Computed values

r²SCAN run on rutile HfO2 [#136], (110)-oriented surface finished: adsorption energy of whole H2 in r2SCAN = -0.25 eV
r²SCAN run on wolframite-type ScNbO4, (010)-oriented surface finished: adsorption energy of whole H2 in r2SCAN = -0.14 eV
r²SCAN run on CaTiN2 [#59], (001)-oriented surface finished: adsorption energy of whole H2 in r2SCAN = -0.09 eV
r²SCAN run on La3GeTe2 [#71], (001)-oriented surface finished: adsorption energy of whole H2 in r2SCAN = -0.13 eV
r²SCAN run on BiSc2ZrS2 [#164], (01-12)-oriented surface finished: adsorption energy of whole H2 in r2SCAN = -0.21 eV
r²SCAN run on Ni26Bi15S16 [#1], (001)-oriented surface finished: adsorption energy of whole H2 in r2SCAN = -0.69 eV
r²SCAN run on Pd8Au7In3 [#38], (119)-oriented surface finished: adsorption energy of whole H2 in r2SCAN = -0.30 eV
r²SCAN run on Sc5Ge2S3 [#12], (010)-oriented surface finished: adsorption energy of whole H2 in r2SCAN = -0.23 eV
r²SCAN run on half-Heusler ZrPtSn, (110)-oriented surface finished: adsorption energy of whole H2 in r2SCAN = -0.59 eV
r²SCAN run on CdNiSi2O6 [#15], (010)-oriented surface finished: adsorption energy of whole H2 in r2SCAN = -0.11 eV
r²SCAN run on ScAl13As14 [#146], (12-38)-oriented surface finished: adsorption energy of whole H2 in r2SCAN = -0.24 eV
r²SCAN run on Zn8FeGa3O9N3 [#1], (010)-oriented surface finished: adsorption energy of whole H2 in r2SCAN = -0.15 eV
r²SCAN run on SrPdAs [P63/mmc], (10-12) surface finished: adsorption energy of whole H2 in r2SCAN = -0.18 eV
r²SCAN run on MoGaAl [#141], (001)-oriented surface finished: adsorption energy of whole H2 in r2SCAN = -0.65 eV
r²SCAN run on Y2MgNSe2F [#11], (11-2)-oriented surface finished: adsorption energy of whole H2 in r2SCAN = -0.16 eV
r²SCAN run on Ba7Ta6O21 [R-3m], (0001) surface finished: adsorption energy of whole H2 in r2SCAN = -0.10 eV
r²SCAN run on monoclinic InVO4 [#12], (110)-oriented surface finished: adsorption energy of whole H2 in r2SCAN = -0.10 eV
r²SCAN run on Mn3Sc4Cr2O12 [#141], (001)-oriented surface finished: adsorption energy of whole H2 in r2SCAN = -0.10 eV
r²SCAN run on CaReO4 [#63], (110)-oriented surface finished: adsorption energy of whole H2 in r2SCAN = -0.12 eV
r²SCAN run on NiCu2Zn2 [#139], (105)-oriented surface finished: adsorption energy of whole H2 in r2SCAN = -0.34 eV
r²SCAN run on Ba7Nb2O12 [#155], (01-12)-oriented surface finished: adsorption energy of whole H2 in r2SCAN = -0.15 eV
r²SCAN run on NiCu8P3 [#173], (0001)-oriented surface finished: adsorption energy of whole H2 in r2SCAN = -0.18 eV
r²SCAN run on Y13HfGe7Se7 [C2], (010) surface finished: adsorption energy of whole H2 in r2SCAN = -0.36 eV
r²SCAN run on CaPdAs [#62], (101)-oriented surface finished: adsorption energy of whole H2 in r2SCAN = -0.11 eV